Crystal	Space group	Functional	Result
BiSb2Te4	R-3m, rhombohedral	r²SCAN+rVV10	lowest plasmon 15.41 eV
Mg3Ir3Si8	F-43m	DFT (r2SCAN)	lowest plasmon 19.46 eV
Cu5Si	Cmmm, orthorhombic	DFT (r2SCAN)	lowest plasmon 17.28 eV
TbPt2Ge2	P4/nmm, tetragonal	DFT (r2SCAN)	lowest plasmon 16.02 eV
Hf4Co4Si7	I4/mmm, tetragonal	DFT (r2SCAN)	lowest plasmon 20.11 eV; width of hyperbolic range 0.00 eV
LaPdSb2	P4/nmm	r²SCAN+rVV10	lowest plasmon 13.62 eV
ordered Ni3In0.5Al0.5	P4/mmm, tetragonal	DFT (r2SCAN)	lowest plasmon 15.65 eV
B2 CoAl	Pm-3m, cubic	DFT (r2SCAN)	lowest plasmon 19.43 eV
Mn2Co4GaSi	R-3m	DFT (r2SCAN)	lowest plasmon 17.63 eV; width of hyperbolic range 0.00 eV
YIrGa2	Cmcm, orthorhombic	DFT (r2SCAN)	lowest plasmon 14.78 eV
Ag2Pd14Te9	I4/m	DFT (r2SCAN)	lowest plasmon 16.09 eV; width of hyperbolic range 0.00 eV
AuZnGa	F-43m, cubic	DFT (r2SCAN)	lowest plasmon 8.89 eV
YNiIn	P-62m	DFT (r2SCAN)	lowest plasmon 13.05 eV; width of hyperbolic range 0.00 eV
BaPt3Au2	P6/mmm, hexagonal	DFT (r2SCAN)	lowest plasmon 23.32 eV; width of hyperbolic range 0.00 eV
ZrFe4Al	F-43m, cubic	DFT (r2SCAN)	lowest plasmon 16.75 eV
Sc3Ru2Pd	P4/mmm, tetragonal	DFT (r2SCAN)	lowest plasmon 10.79 eV